First-principles data

## the reaction CH3NCH2* → CH3NCH* + H* on Pt(111)
RPBE//rev-vdW-DF2 results
remark: not checked against measurements
reaction energy (each species adsorbed separately): -0.40 eV

## *CH₃C(O)CHCCH₂ → *CH₂CCHC(CH₂)O + *H on the Al/Ru-terminated RuAl(110) facet
optB88-vdW//rev-vdW-DF2 results
remark: not checked against measurements
reaction energy (each species adsorbed separately): -0.06 eV

## elementary step CH₃OH* → CH₂OH* + H* on CO-covered Ru(0001) with 9.8 preadsorbed CO per nm², simulation cell of 1.02 nm² in the surface plane
RPBE//rev-vdW-DF2 results
remark: not checked against measurements
reaction energy (each species adsorbed separately): 0.55 eV

## a-Si₂N₂O, reaction Si-N + HCl → Si-Cl + H-N of one molecule with one Si-N bond, typical-bond average, N = 3
r2SCAN+rVV10 results
remark: this method missed its lab check on reaction energies; a learned potential made the glass; many such bonds gave no path; at some sites the attacked bond doesn't fully break
reaction energy (from the free gas and the empty glass, negative if favourable): 1.18 eV

## CH₃Cl* → CH₃* + Cl* on Rh(100)
rev-vdW-DF2 results
remark: not checked against measurements
reaction energy (each species adsorbed separately): -1.50 eV

## reaction Ni(acac)* → Ni* + acac* on Al-terminated NiAl(100), acac: acetylacetonate
rev-vdW-DF2 results
remark: this method puts whole depositions too far uphill
reaction energy (each species adsorbed separately): -0.41 eV

## the reaction WCl6* → WCl5* + Cl* on Si-terminated tetragonal WSi2(112) precovered with 18.5 W per nm², 1.24 nm² cell
r2SCAN+rVV10//rev-vdW-DF2 results
remark: this method puts whole depositions too far uphill; an adsorbed state may be short-lived; it may split as it lands; the layer is metastable
reaction energy (each species adsorbed separately): -4.95 eV

## reaction Al(N(CH3)2)(Me-amd)* → Al(Me-amd)* + N(CH3)2* on Al/Cu-terminated θ-CuAl2(101), Me-amd: N,N'-dimethylacetamidinate
optB88-vdW//rev-vdW-DF2 results
remark: this method puts whole depositions too far uphill
reaction energy (each species adsorbed separately): 0.29 eV

## reaction Ir(MeCp)(cod)* + H* → Ir(cod)* + MeCpH* on Ir(100), MeCpH: 1-methylcyclopentadiene, cod: 1,5-cyclooctadiene
rev-vdW-DF2 results
remark: this method puts whole depositions too far uphill
reaction energy (each species adsorbed separately): -3.34 eV

## H-terminated Ge(100)-(2×1) (one H per dimer atom), etch step (*Ge)2GeH2 → the surface without it + GeH2(g) (GeH2 leaving; once the site has reacted with 1 H2), periodic slab with a lateral area of 1.28 nm²
r2SCAN+rVV10 results
remark: this method missed its lab check on desorption
reaction energy (to the separated products): 3.99 eV

## PH₃* → PH₂* + H* on the Si-terminated (101̄1) surface of hexagonal MoSi₂
rev-vdW-DF2 results
remark: not checked against measurements; the surface itself rearranges
reaction energy (each species adsorbed separately): -0.91 eV

## formation of Ta(CH₃O)₃(NH)* and CH₃OH* from Ta(CH₃O)₄(NH)* and H* on the nitrogen-terminated (101̄1) facet of ε-TaN
r2SCAN+rVV10//rev-vdW-DF2 results
remark: this method puts whole depositions too far uphill
reaction energy (each species adsorbed separately): 0.71 eV

## reaction HfH(cyclo[CCHCHCHCH])(NH)* → HfH(cyclo[CCHCHCHCH])* + NH* on Hf/N-terminated HfN(100)
RPBE//rev-vdW-DF2 results
remark: this method puts whole depositions too far uphill
reaction energy (each species adsorbed separately): 1.75 eV

## Si(001)-2×1, otherwise clean, reaction CH3* → CH2* + H* (decomposition of an adsorbed fragment; the group's H moves to a surface Si atom that is bonded to its site, and its C atom bonds to a surface Si atom that is bonded to its site) at neighbouring atoms of two dimers in one row (Si-CH3 and Si-H), periodic cell with a 2.36 nm² cross section
RPBE//r2SCAN+rVV10 results
remark: not checked against measurements
reaction energy (to the product, at the best site found): 0.17 eV

## the reaction HCOOH* → CHOH* + O* on Mo(110) precovered with 5.3 I per nm², 1.12 nm² cell
optB88-vdW//rev-vdW-DF2 results
remark: not checked against measurements
reaction energy (each species adsorbed separately): -0.97 eV

## Cl/Si₀.₅Ge₀.₅(100)-(2×1) at a coverage of one Cl on each dimer atom, etch step (*Ge)(*Si)(*SiCl)GeCl + H(g) → (*Ge)(*SiCl)GeHCl + *Si• (H• breaking the Ge-Si back bond, from the Ge side), at a site with one Ge that starts bonded to Cl at 2.16, Si at 2.41, Si at 2.47 and Ge at 2.44 Å, whose 2.41 Å bond breaks, 1.22 nm² cell
r2SCAN+rVV10 results
remark: not checked against measurements; one random arrangement of the alloy; other bonds change too
reaction energy (from the separated reactants to the product): -0.91 eV

## a-SiCN:H (21 at.% H, Si₄₆N₃₂C₂₆H₂₈), reaction Si-C + H2 → Si-H + H-C of one molecule with one Si-C bond, one site picked for a low-lying TS, d(Si–C) = 2.09 Å, attacked Si bound to 2 N + 2 C, leaving C to 1 H + 3 Si, ∠Si–C–X = 101°, 111°, 129°
PBE0-D3(BJ) on r2SCAN+rVV10 geometries results
remark: the same calculation in r2SCAN+rVV10 missed its lab check on reaction energies; the glass is a bond-switching model; this glass's gap and easiest reactions may be those of defects
reaction energy (from the free gas and the empty glass, negative if favourable): -0.77 eV

## the reaction Al(CH3CH(CH2)CH3)2Cl* → Al(CH3CH(CH2)CH3)2* + Cl* on Al/Cu-terminated η2-CuAl(001) (axes b < c < a)
r2SCAN+rVV10//rev-vdW-DF2 results
remark: this method puts whole depositions too far uphill
reaction energy (each species adsorbed separately): 0.23 eV

## dissociation of adsorbed SiH₃Cl into adsorbed SiH₃ and Cl on CO-precovered Co/Si-terminated CoSi(100) (3.4 CO/nm²), simulation cell of 1.17 nm² in the surface plane
r2SCAN+rVV10//rev-vdW-DF2 results
remark: not checked against measurements; it may split as it lands; the slab's lower magnetic state isn't used
reaction energy (each species adsorbed separately): -0.22 eV

## 4H-SiC(0001) with a monolayer of H (one on each outermost Si atom), etch step (*C)2SiH2 + H(g) → (*C)SiH2• + *CH (H• breaking the Si-C back bond, from the C side; once the site has reacted with 1 H2), periodic slab with a lateral area of 0.98 nm²
rev-vdW-DF2//r2SCAN+rVV10 results
remark: not checked against measurements; on the hexagonally stacked one of this polytype's two terraces
reaction energy (from the separated reactants to the product, at the best site found): -0.65 eV

## amorphous Si₃N₄ with NH₂ and NH surface densities of 4.3 and 4.3 nm⁻², etch step (*N)2(*NH)Si(NH2) + HCl(g) → (*N)(*NH)SiCl(NH2) + *NH (HCl breaking the Si-N back bond (to *N)), reaction site: Si, initial bonds to N: 1.71, 1.71, 1.81 and 1.85 Å, bond broken: 1.85 Å, cell area: 1.16 nm²
RPBE//r2SCAN+rVV10 results
remark: not checked against measurements; its edge-sharing tetrahedra may be unusually reactive; one patch of a glass that a learned potential made; one site of one small amorphous model; the surface is metastable, as it has a lower form
reaction energy (from the separated reactants to the product): -1.20 eV

## *ZrF₄ + *H → *ZrF₃ + *HF on ZrAl₃(110) (D0₂₃, Al-terminated)
optB88-vdW//rev-vdW-DF2 results
remark: this method puts whole depositions too far uphill
reaction energy (each species adsorbed separately): 2.72 eV

## clean CoO(100), ligand transfer O* + SF4 → O-SF3* + F*, which hands F to a top Co atom (originally bonded to 5 O), lateral cell area of 1.42 nm²
rev-vdW-DF2//r2SCAN+rVV10 results
remark: not checked against measurements; includes a rearrangement of the surface
reaction energy (from the separated reactants to the product): -1.26 eV

## TaF* decomposition into Ta* and F* on the Al-terminated (110) surface of Al₃Ta precovered with 9.3 C atoms per nm², simulation cell of 1.4 nm² in the surface plane
RPBE//rev-vdW-DF2 results
remark: this method puts whole depositions too far uphill; the surface itself rearranges; the layer rearranges into a lower form than its reference; an adsorbed state may be short-lived; the layer has a lower arrangement that the search missed; the search may have missed a lower arrangement of the layer; may include a further rebuilding of the surface
reaction energy (each species adsorbed separately): -0.66 eV

## a-SiOCN containing 11 at.% H (Si₄₀O₄₀N₁₈C₁₀H₁₄ cell), reaction Si-O + CH3OH → Si-OCH3 + H-O of one molecule with one Si-O bond, one bond selected for low E_TS, r = 1.63 Å, CN(attacked Si) = 4 O, CN(leaving O) = 2 Si, θ(Si–O–Si) = 156°
r2SCAN+rVV10 results
remark: this method missed its lab check on reaction energies; the glass is a bond-switching model
reaction energy (from the free gas and the empty glass, negative if favourable): -0.89 eV

## reaction TiCpCl2* → TiCpCl* + Cl* on Si/Ti-terminated Ti5Si3(0001)
r2SCAN+rVV10//rev-vdW-DF2 results
remark: this method puts whole depositions too far uphill; run without spin, with rev-vdW-DF2's change with spin added; the program warned about an electronic state; an adsorbate's ring lies on the surface, and has nearly left its metal
reaction energy (each species adsorbed separately): -0.71 eV

## reaction Ni(tmeda)(CH3)Cl* → Ni(tmeda)Cl* + CH3* on Al-terminated Ni2Al3(10-11), tmeda: tetramethylethylenediamine
RPBE//rev-vdW-DF2 results
remark: this method puts whole depositions too far uphill; a bond is so stretched that an adsorbate may be little more than its pieces
reaction energy (each species adsorbed separately): -1.04 eV

## a-GeS₂, reaction Ge-S + H2 → Ge-H + H-S of one molecule with one Ge-S bond, one representative site, d(Ge–S) = 2.22 Å, ∠Ge–S–Ge = 106°, attacked Ge bound to 4 S, leaving S to 2 Ge
PBE0-D3(BJ) on r2SCAN+rVV10 geometries results
remark: the same calculation in r2SCAN+rVV10 missed its lab check on reaction energies; a learned potential made the glass
reaction energy (from the free gas and the empty glass, negative if favourable): 0.35 eV

## reaction Ti(NH3)CpCl* → Ti(NH3)(Cp)* + Cl* on N/Ti-terminated TiN(100)
RPBE//rev-vdW-DF2 results
remark: this method puts whole depositions too far uphill
reaction energy (each species adsorbed separately): 0.65 eV

## otherwise clean GaAs(110) surface, reaction CH3* + H* → CH4(g) (recombinative desorption) at two top atoms that face each other across a trough (Ga-CH3 and As-H), 1.35 nm² slab cell
ωB97M-V//r2SCAN+rVV10 results
remark: not checked against measurements
reaction energy (to the separated products): -0.56 eV
reaction energy (to the adsorbed products, before desorption): -0.78 eV
desorption energy of the gaseous product: 0.22 eV

## porous OSG (SiCOH) with CH3/Si = 2/3 (Si₂₇C₁₈O₄₅H₅₄ cell), reaction Si-CH3 + H2S → Si-SH + CH4 of one molecule with one Si-CH3 bond, attack on Si bonded to 3 O and 1 C, cleaving one 1.84 Å bond to C that carries 3 H and 1 Si, at 109°, 111° and 113° to that bond, site chosen for low product energy
r2SCAN+rVV10 results
remark: this method missed its lab check on reaction energies; the glass is a bond-switching model
reaction energy (from the free gas and the empty glass, with the by-product removed to the gas, negative if favourable): -0.74 eV

## a-ZrO₂, reaction Zr-O + HBr → Zr-Br + H-O of one molecule with one Zr-O bond, for one 2.01 Å Zr–O bond selected for low product energy, attacked Zr coordinated by 7 O, leaving O by 2 Zr, Zr–O–Zr angle 146°
rev-vdW-DF2 on r2SCAN+rVV10 geometries results
remark: the same calculation in r2SCAN+rVV10 missed its lab check on reaction energies; a learned potential made the glass; other bonds change too; the search is unsure in glasses with a metal; the molecule falls apart with no barrier; the attacked bond doesn't fully break
reaction energy (from the free gas and the empty glass, negative if favourable): -0.26 eV